[r²SCAN+rVV10] bilayer CoSe (remark: this method failed a lab check: work of separation): work of adhesion (Wad) = 0.415 J m⁻²
[r²SCAN+rVV10 with HSE06 band edges] trigonal Te (10-10)/hexagonal Li3As (10-11) junction: valence band offset (film relative to the substrate) = 0.368 eV, conduction band offset (film relative to the substrate) = -0.302 eV
[DFT-r2SCAN] NiPr3Te (P21/m): ΔHf = -0.8 eV atom⁻¹
[r²SCAN+rVV10] face-centered cubic Pd (100) on cubic Fe4N (100): ideal work of separation (W_sep) = 5.70 J m⁻², shortest distance across the interface = 2.60 angstrom, contact potential across the interface = 1.06 eV
[r²SCAN+rVV10] cubic TiN (100) on hexagonal Na3P (0001): shortest distance across the interface = 2.43 angstrom, interface dipole = 0.783 eV
[DFT-r2SCAN] amorphous Sn0.8Ga0.2O1.9 on GaN (remark: a learned potential made the glass): mass density of the insulator = 5.92 g cm⁻³, ion-clamped dielectric constant of the insulator = 4.00
[DFT-r2SCAN] Ga6IrBa (P4/mmm): ΔHf = -0.5 eV atom⁻¹
[r²SCAN+rVV10] cubic HfO2 (110) on triclinic HfZrO4 (001) [baddeleyite (001)]: ideal work of separation (W_sep) = 2.01 J m⁻², shortest distance across the interface = 1.93 angstrom, interface dipole = -1.27 eV
[r²SCAN+rVV10] cubic SrTl (100) on rock-salt NbN (100): ideal work of separation (W_sep) = 1.21 J m⁻², shortest distance across the interface = 2.61 angstrom, contact potential across the interface = 0.784 eV
[r²SCAN+rVV10 with HSE06 band edges] LaOCl (001)–Os (0001) interface: n-type barrier height = 1.91 eV
[r²SCAN+rVV10] I4/mmm Bi2O2Se(101) on Fd-3m Si(111): shortest distance across the interface = 1.66 angstrom
[r²SCAN+rVV10 with HSE06 band edges] orthorhombic ThSe2 (001)/cubic GaAs (111)B junction: valence band offset (film relative to the substrate) = -0.711 eV, conduction band offset (film relative to the substrate) = -0.966 eV
[DFT-r2SCAN] Zn6Hf6N (Fd-3m), (100) facet: surface energy per unit area = 1.9 J m⁻²
[r²SCAN+rVV10 with HSE06 band edges] orthorhombic perovskite BaTiO3 (010)/cubic Si (100) junction, fit 2: valence band offset (film relative to the substrate) = -2.98 eV, conduction band offset (film relative to the substrate) = -0.577 eV
[HSE06 with spin–orbit coupling] AlAs/In0.4375Al0.5625P on AlAs0.875P0.125(001): conduction band offset (second layer relative to the first layer) = -0.0364 eV, valence band offset (first layer relative to the second layer) = 0.265 eV, calculated Eg(first layer) = 1.95 eV, calculated Eg(second layer) = 2.18 eV
[r²SCAN+rVV10 with HSE06 band edges] orthorhombic Pt3Ge2 (001) on top of cubic PbS (111) (remark: this method failed a lab check: a barrier's change between two metals on one substrate): p-type barrier height = 0.206 eV
[r²SCAN+rVV10] single-layer WS2 contacted by Au (111): unrelaxed interfacial cleavage energy = 0.584 J m⁻², sheet-to-surface distance = 2.91 angstrom, contact work function = 5.28 eV, vacuum level with the sheet relative to that without it = -0.636 eV
[DFT-r2SCAN] Co7Fe3 (C2/m): V/N = 11 Å3/atom
[DFT-r2SCAN] β-quartz germanium(IV) oxide: ρ_calc = 3.55 g cm⁻³, energy relative to competing phases = 134 meV per atom, E_coh per atom = 4.87 eV atom⁻¹ [lab value: GeO2 (phase not stated): density 4.228 g/cm³ (given as specific gravity), cohesive energy 5.01 eV per atom (heats of formation)]
[r²SCAN+rVV10] P42/mnm CoF2(110) on P212121 KAs(001): ideal work of separation (W_sep) = 0.732 J m⁻², shortest distance across the interface = 2.49 angstrom, interface dipole = 3.06 eV
[r²SCAN+rVV10] cubic Si (100) on orthorhombic ZnGeN2 (010): ideal work of separation (W_sep) = 2.88 J m⁻², shortest distance across the interface = 1.78 angstrom, interface dipole = 0.626 eV
[r²SCAN+rVV10] rhombohedral Y2C (10-14) on monoclinic HfZrO4 (001) [ferroelectric hafnia (100)] (remark: this method failed a lab check: work of separation): ideal work of separation (W_sep) = 2.31 J m⁻²
[r²SCAN+rVV10 with HSE06 band edges] cubic Yb (100) on top of tetragonal BaMoO4 (001) (remark: this method failed a lab check: a barrier's change between two metals on one substrate): n-type barrier height = 0.426 eV, p-type barrier height = 5.10 eV
[r²SCAN+rVV10] monoclinic Ba3P14 (011) on hexagonal WS2 (0001): ideal work of separation (W_sep) = 0.00795 J m⁻², shortest distance across the interface = 3.28 angstrom, interface dipole = -0.133 eV
[r²SCAN+rVV10 with HSE06 band edges] scheelite-type SrZnF4 (001)/cubic GaP (100) junction: valence band offset (film relative to the substrate) = -6.53 eV, conduction band offset (film relative to the substrate) = -1.09 eV
[r²SCAN+rVV10 with HSE06 band edges] α-Ti2Se (100) on top of hexagonal CdS (11-20) (remark: this method failed a lab check: a barrier's change between two metals on one substrate): n-type barrier height = -0.191 eV, p-type barrier height = 2.38 eV
[r²SCAN+rVV10] face-centered cubic Au (100) on tetragonal BaS3 (100): shortest distance across the interface = 2.42 angstrom, interface dipole = 0.898 eV
[r²SCAN+rVV10 with HSE06 band edges] 3C-Ag (100) on top of tetragonal Ca4Sb2O (001) (remark: this method failed a lab check: a barrier's change between two metals on one substrate): n-type barrier height = 0.313 eV, p-type barrier height = 1.05 eV
[r²SCAN+rVV10 with HSE06 band edges] tetragonal Bi2O2Se (103)/rhombohedral InGaZnO4 (11-20) junction: valence band offset (film relative to the substrate) = 1.52 eV, conduction band offset (film relative to the substrate) = -0.513 eV
[r²SCAN+rVV10] YAlO3 (100)–TiAl (101) interface (remark: this method failed a lab check: a work of adhesion's change between two substrates): separation work = 1.95 J m⁻², adhesion work (no more than twice the surface energy of the metal) = 1.95 J m⁻², Young contact angle θY = 92.8 deg
[r²SCAN+rVV10 with HSE06 band edges] R-3m AgInO2(01-12) on P42/mnm SnO2(100), fit 3: valence band offset (film relative to the substrate) = 1.67 eV, conduction band offset (film relative to the substrate) = 0.439 eV
[DFT-r2SCAN] film of a-Al0.5La0.5O0.91N0.39 on 4H-SiC (remark: a learned potential made the glass): mass density of the insulator = 4.84 g cm⁻³, ion-clamped dielectric constant of the insulator = 4.09